First-principles data

| Formula | Case | Functional | Remark | Result |
|---|---|---|---|---|
| a-SiO<sub>2</sub> slab with 4.1 surface OH per nm² | reaction O-H* + HfCl4 → O-HfCl3* + HCl at a full inhibitor layer of benzoic acid (bound by PhCOOH + OH* → C7H5O2* + H2O; 3.4 per nm²), less one molecule per cell,, 1.45 nm² cell, gas at 10 Pa | transition-state theory on optB88-vdW//r2SCAN+rVV10 | not checked against measurements; one patch of a glass that a learned potential made; the slab has a lower form; with estimated vibrations | Arrhenius activation energy of the reaction from the adsorbed state at 250 °C 1.08 eV; log10 of the forward rate constant from the adsorbed state (s⁻¹) at 250 °C 2.7; log10 of the rate constant of the reverse reaction in s⁻¹ at 250 °C 12.2; log10 of the fraction of impinging molecules that react at 250 °C -0.6 |
| a-HfO<sub>2</sub> slab with 6.7 surface OH per nm² | reaction [C6H6N]* + HfCpCl3 → Cl* + [C6H6N]Hf(C5H5)Cl2 (HfCpCl3 = trichloro(cyclopentadienyl)hafnium) at a full inhibitor layer of aniline (bound by aniline + OH* → C6H6N* + H2O; 4.2 per nm²), 1.19 nm² cell | r2SCAN+rVV10 | one patch of a glass that a learned potential made | reacting Hf-N distance at the transition state (shorter of two) 2.26 Å; longer reacting Hf–N bond distance at the saddle point 3.13 Å; reacting Cl-Hf distance at the transition state (shorter of two) 2.62 Å; longer reacting Cl–Hf bond distance at the saddle point 2.76 Å |
| bare W(110) | (cyclopentadienyl)tris(dimethylamido)hafnium adsorbed on a full inhibitor layer of butyltrihydroxysilane (bound by Si(nBu)(OH)3 → SiC4H11O3* + ½ H2; 5.4 per nm²), 1.48 nm² cell, gas at 10 Pa | transition-state theory on rev-vdW-DF2//r2SCAN+rVV10 | not checked against measurements; with estimated vibrations | log10 of the equilibrium site occupancy (fraction of sites) by the intact molecule at 250 °C, neglecting reactions -11.6 |
| clean TiN(100) | reaction MoO2Cl2 → MoO2Cl2* (between the inhibitors) at a full inhibitor layer of butylsilane (bound by SiH3(nBu) → SiC4H11* + ½ H2; 5.6 per nm²), 1.78 nm² cell | r2SCAN+rVV10 | not checked against measurements; the reference layer relaxed to a lower form; the top may be a constrained point on the way into the layer | saddle-point energy relative to the isolated reactants 2.66 eV; reaction barrier from the adsorbed state 2.96 eV |
| bare Ru(0001) | tricarbonyl(trimethylenemethane)ruthenium adsorbed on a full inhibitor layer of diethyl sulfide (bound by Et2S → C2H5S* + C2H5*; 2.5 per nm²), 1.57 nm² cell | r2SCAN+rVV10 | - | d<sub>min</sub>(H_molecule–H_inhibitor) 2.28 Å; precursor Ru height relative to the top of the undisturbed layer (highest heavy atom) 2.2 Å; net molecular charge in the adsorbed state (Bader partitioning) -0.02 e |
| clean copper (100) surface | reaction HfCp(NMe2)3 → C11H22HfN3* + H* (by C-H scission; HfCp(NMe2)3 = (cyclopentadienyl)tris(dimethylamido)hafnium), 1.01 nm² cell | rev-vdW-DF2//r2SCAN+rVV10 | not checked against measurements | energy of the adsorbed products relative to the separated reactants -0.59 eV |